First-principles data

When CSc$_{3}$Zn (Imma) is calculated with DFT-r2SCAN, the crystallographic density D$_{x}$ is 3.94 g/cc, the ΔE vs. competing phases is -18 meV atom⁻¹, the crystal binding energy relative to isolated atoms is 4.75 eV atom⁻¹ and the total density of states (TDOS) at E$_{F}$ is 0.85 per eV per atom. We ran DFT-r2SCAN on Rh$_{5}$W (Cmmm) and found that its average volume per atom is 14.0 Å^3/atom. When In4Se3 (Pnnm) is measured, the thermal conductivity is 1 W/(m K) (polycrystal, 298 K, spark plasma sintered, micron-sized grains). We ran Boltzmann equation in r2SCAN+rVV10 on In$_{4}$Se$_{3}$ (Pnnm) and found that its off-diagonal share of the lattice thermal conductivity at 300 K from r2SCAN Boltzmann transport is 16.13 %, its anisotropy factor κ$_{lat}$(max)/κ$_{lat}$(min) at T = 300 K from the BTE with the r2SCAN meta-GGA is 2.13, its r2SCAN BTE phonon thermal conductivity κ$_{ph}$ in the direction of poorest heat conduction at 300 K is 0.56 W/m-K, its average frequency-normalised phonon linewidth at 300 K (Boltzmann transport, r2SCAN) is 3.63 % and its isotropic average of the lattice thermal conductivity tensor at 300 K (Boltzmann transport, r2SCAN meta-GGA) is 0.81 W/m-K. We ran r2SCAN+U on Cu$_{3}$FeNa$_{4}$O$_{8}$ (P$\bar{1}$) and found that its E$_{form}$ is -1.27 eV atom⁻¹. We ran DFT-r2SCAN on LaMoO$_{4}$ (P2$_{1}$/c) (temperature: 300) and found that its r2SCAN Boltzmann-transport lattice thermal conductivity κ$_{l}$ along the best-conducting direction at 300 K is 4.40 W/m-K, its lattice contribution to the thermal conductivity at 300 K (directional average, single isotope per element, r2SCAN + BTE) is 3.46 W/m-K, its r2SCAN BTE 4ph share of heat-carrying phonon scattering at T = 300 K is 5.6 %, its phonon mean-free-path at a normalised accumulated thermal conductivity of 0.5 at 300 K (Peierls–Boltzmann equation, r²SCAN) is 58.8 nm, its lattice thermal conductivity along the a axis at 300 K from the Boltzmann transport equation with r2SCAN is 3.90 W/m-K and its lattice thermal conductivity along the b axis at 300 K (BTE, r2SCAN) is 2.70 W/m-K. When LuCo3Be2 (P6/mmm) (wavelength: 633, thickness: 10) is calculated with DFT-PBEsol, the yellowness (b*) is 10, the C* (CIE L*C*h) is 10, the flat-surface absorptance averaged over the solar spectrum is 34 %, the luminous transmittance in daylight (10 nm film) is 28 %, the spectral bandwidth of optical hyperbolicity is 0.00 eV and the ΔR between polarizations at 633 nm is 12 points. We ran Kwant, on bands from HSE06 with spin-orbit coupling on Ca$_{2}$GeN$_{4}$Pb (Pmn2$_{1}$) and found that its tunnel diode peak current density J$_{P}$ is -0.74 log₁₀ of A/cm², its tunnelling resistance at zero bias is -1.2 log₁₀ of Ω cm² and its tunnelling current at a reverse bias of 0.3 V is 2.7 log₁₀ of A/cm². We ran DFT-r2SCAN on YAu3Ga2 (C2/m) and found that its average volume per atom is 18.9 Å^3/atom. When CrO$_{4}$Sb (Cmmm) is calculated with r2SCAN+U, the thermal-conductivity-weighted median phonon mean free path Λ$_{50}$ at 300 K (Boltzmann transport, r2SCAN with Hubbard U) is 93.8 nm and the r2SCAN+U BTE 4ph share of heat-carrying phonon scattering at T = 300 K is 3.5 %. We ran DFT-r2SCAN on a (110)-oriented AgLiO surface (I4/mmm) and found that its E$_{vac}$ − E$_{VBM}$ is 4.49 eV. When the (301) surface of MoNi8 (I4/mmm) (no spin) is calculated with DFT-PBEsol, the WF is 5.21 eV. We ran r2SCAN+U on Fe$_{3}$Na$_{5}$O$_{10}$Sb$_{2}$ (P1) and found that its average volume per atom is 11.8 Å^3/atom.